Simulation summary

The C–S complex (C(O)–S(O)) in monoclinic HfO₂ (charge +1, spin 1/2, on the O site with 3 Hf at a mean 2.08 Å and the O site with 3 Hf at a mean 2.08 Å, about C1 symmetry, nucleus: O with 3 Hf at 2.04 to 2.27 Å, 2.71 Å from the atom with the most spin) was studied in r2SCAN on HSE06 geometries (remark: in a test radical the isotropic part was over 25% off the all-electron value), where its ¹⁷O A_iso equals -9.52 MHz and its ¹⁷O dipolar hyperfine coupling T (A∥ = a_iso + 2T) equals -5.58 MHz.